Calculated properties

According to binary-encounter-Bethe (BEB) theory on G0W0 levels//ωB97X-D3(BJ), gaseous Mo(CO)(NH3) (name: ammine(carbonyl)molybdenum) (remark: not checked against measurements) has a peak value of the total electron ionisation cross-section Q_ion of 15.5 Å² and an electron impact energy at maximum σ_ion of 66 eV.
According to HISS, an ordinary bond between two Si atoms near the SiO2/Si(001) boundary in model 2 (1.9 Å into the Si from interface 1, total charge 0, reaction: Si-Si + HF → Si-F + H-Si) (remark: one path at one site in one model; an end point may not be fully relaxed; the path dips below its start; the reactants have a lower arrangement; not checked against measurements) has an initial-state energy relative to the isolated neutral site and gas-phase HF of 0.07 eV.
At the LAK on r2SCAN geometries level, InAlP2 (P-4m2) with Be on 3.12% of the Al sites (3.4×10²⁰ cm⁻³) (ordered alloy, periodic array of neutral dopants, at the undoped r2SCAN lattice, no spin-orbit coupling) (remark: not checked against measurements) shows a ΔEV on doping (host-core aligned) of 0.052 eV, a VBM spectral weight of 97 %, a Be-projected weight of the valence-band edge of 0.4 %, a doping-induced conduction band edge shift (aligned at the host cores) of 0.034 eV, a conduction-band-edge spectral weight after doping of 100 % and a Be character at the bottom of the conduction band of 0.2 %.
According to PBEsol on HSE06 geometries, vanadium on the Si site complexed with P on the Si site in 4H-silicon carbide (4H polytype, charge +1, spin 1/2, on the quasi-cubic site of Si and the quasi-cubic site of Si, about C1 symmetry, nucleus: V with 4 C at 1.95 to 2.00 Å, part of the defect and with the most spin) has an integrated spin magnetization in the atom's Voronoi volume of 0.900 electrons.